Simulation summary

With PET-OMat-S (machine-learned potential), we obtain for Ge substituting for P (next to 3 Ga and 1 In) in InGa5P3As3 (Pm) (1 in 6) a substitutional energy of 1.18 eV.